Compound & Case & Theory & Remark & Result \\
\hline
hydroxylated α-Al$_2$O$_3$(0001) at 15.3 bridging OH per 100 Å² after adsorbing 4.4 HCl per 100 Å² & reaction HCl(g) → HCl(surface, split or whole), 1.37 nm² surface cell & rev-vdW-DF2//r2SCAN+rVV10 & not checked against measurements & average reaction energy from zero to this coverage -0.68 eV; avg. reaction energy, initial coverage 2.9 nm⁻², final coverage as stated -0.55 eV \\
restructured bare (010)-oriented beta-Ga$_2$O$_3$ surface after exchanging 5.1 × 10¹⁴ O atoms/cm² for 2 Cl apiece & reaction O(surface) + Cl2(g) → 2 Cl(surface) + 1/2 O2(g), 1.37 nm² surface cell & HSE06//r2SCAN+rVV10 & not checked against measurements; a rebuilt layer, which a real surface needn't reach & average reaction energy from zero to this coverage -0.99 eV \\
initially bare Ir(111), after adsorbing 15.7 S per nm² & reaction 1/2 S2(g) → S(surface), 0.76 nm² cell & r2SCAN+rVV10 & this method missed its lab check; a rebuilt layer, which a real surface needn't reach & average reaction energy from zero to this coverage -1.59 eV; avg. reaction energy, initial coverage 11.8 nm⁻², final coverage as stated -0.61 eV \\
Cu(100) surface carrying 7.9 adsorbed chlorine atoms per nm², with no termination before adsorption & reaction HCl(g) → Cl(surface) + 1/2 H2(g), 1.01 nm² surface cell & RPBE//r2SCAN+rVV10 & r2SCAN+rVV10 missed its lab check & average reaction energy from zero to this coverage -0.63 eV \\
Al(110) surface carrying 2.2 adsorbed fluorine atoms per nm², with no termination before adsorption & reaction 1/2 F2(g) → F(surface), 0.90 nm² surface cell & rev-vdW-DF2//r2SCAN+rVV10 & r2SCAN+rVV10 missed its lab check & average reaction energy from zero to this coverage -4.32 eV; avg. reaction energy, initial coverage 1.1 nm⁻², final coverage as stated -4.29 eV \\
initially clean cubic TaN(100) after adsorption of 10.4 Cl atoms per nm² & reaction 1/2 Cl2(g) → Cl(surface), 0.77 nm² surface cell & RPBE//r2SCAN+rVV10 & not checked against measurements; a rebuilt layer, which a real surface needn't reach; r2SCAN+rVV10's magnetism here may be an artefact; the slab may be too thin; the starting surface has a lower form & average reaction energy from zero to this coverage -1.90 eV; avg. reaction energy, initial coverage 7.8 nm⁻², final coverage as stated -1.36 eV \\
initially bare Pt(111), after adsorbing 15.0 Br per nm² & reaction Br(g) → Br(surface), 0.80 nm² cell & RPBE//r2SCAN+rVV10 & r2SCAN+rVV10 missed its lab check; a rebuilt layer, which a real surface needn't reach; r2SCAN+rVV10's magnetism here may be an artefact & average reaction energy from zero to this coverage -1.56 eV \\
clean rutile TiO$_2$(110) surface after O → 2 Br exchange at 2.6 O sites per nm² & reaction O(surface) + 2 HBr(g) → 2 Br(surface) + H2O(g), 1.15 nm² surface cell & (RPA+rSE)@PBEsol//r2SCAN+rVV10 & not checked against measurements; a rebuilt layer, which a real surface needn't reach; rSE may overbind here; sensitive to the slab's thickness & average reaction energy from zero to this coverage -1.33 eV \\
initially pristine (10$\bar{1}$0) surface of β-Si$_3$N$_4$ in which 4.5 nitrogen atoms per nm² have each been exchanged for 3 Cl & reaction N(surface) + 3 HCl(g) → 3 Cl(surface) + NH3(g), 1.32 nm² surface cell & HSE06//r2SCAN+rVV10 & not checked against measurements; a rebuilt layer, which a real surface needn't reach & average reaction energy from zero to this coverage -3.92 eV; avg. reaction energy, initial coverage 3.0 nm⁻², final coverage as stated -3.80 eV \\
initially clean bixbyite Y$_2$O$_3$(111) after adsorption of 4.6 HF/nm² & reaction HF(g) → HF(surface, split or whole), 1.94 nm² surface cell & rev-vdW-DF2//r2SCAN+rVV10 & not checked against measurements; a rebuilt layer, which a real surface needn't reach & average reaction energy from zero to this coverage -2.31 eV; avg. reaction energy, initial coverage 3.1 nm⁻², final coverage as stated -2.10 eV \\
previously adsorbate-free ($\bar{1}$11) face of monoclinic-phase HfO$_2$ in which 1.5 oxygen atoms per nm² have been exchanged for sulfur & reaction O(surface) + H2S(g) → S(surface) + H2O(g), 1.31 nm² surface cell & RPA@PBEsol//r2SCAN+rVV10 & not checked against measurements & average reaction energy from zero to this coverage -0.35 eV \\
AlN(0001) with every outermost Al singly capped (NH$_2$:NH$_3$ = 3:1), following NH$_2$ → Br ligand exchange at 9.0 nm⁻² & reaction NH2(surface) + 1/2 Br2(g) → Br(surface) + 1/2 N2(g) + H2(g), 1.00 nm² surface cell & rev-vdW-DF2//r2SCAN+rVV10 & not checked against measurements; a rebuilt layer, which a real surface needn't reach; the polar slab has an unscreened field & average reaction energy from zero to this coverage 0.00 eV \\